SevenNet-l3i5 (machine-learned potential) gives Ga1 La1 Pd2 (space group R-3m) an average volume per atom of 21 Å^3/atom.

DFT-PBEsol predicts that Al2 Rh1 Ru2 Ti1 (space group P4mm) has an average volume per atom of 14 Å^3/atom.